Computed values

1. Mo$_2$W$_3$Nb$_4$ (space group #164): DFT-PBEsol compression modulus 248 GPa
2. NbInO$_4$ (space group #63): PET-OMAD-S (machine-learned potential) compression modulus 69 GPa; vs experiment: NbInO4 (wolframite, P2/c): bulk modulus = 179 GPa
3. Ga$_2$In$_4$P$_3$As$_3$ (space group #156): DFT-PBEsol compression modulus 64 GPa
4. Zn2Cl3Br (space group Pmm2): PET-OMat-S+D3(BJ) (machine-learned potential) compression modulus 18 GPa
5. ThCaI$_2$Br$_4$ (space group #5): HSE06+D3(BJ) compression modulus 18 GPa
6. SnZrI5Cl (space group P1): hybrid DFT (HSE06) compression modulus 9 GPa
7. TiVGaAl (space group Pmmm): DFT-PBEsol compression modulus 141 GPa
8. Zn$_2$PdZr$_3$ (space group #123): DFT-PBEsol compression modulus 127 GPa
9. AgV$_3$ (space group #65): DFT-PBEsol compression modulus 175 GPa
10. NiCaGeSi$_2$ (space group #107): DFT-PBEsol compression modulus 100 GPa
11. IrAgTl$_2$Cl$_6$ (space group #164): DFT-PBEsol compression modulus 14 GPa
12. Zn$_2$GaFe$_3$ (space group #191): DFT-PBEsol (remark: not the ground state) compression modulus 100 GPa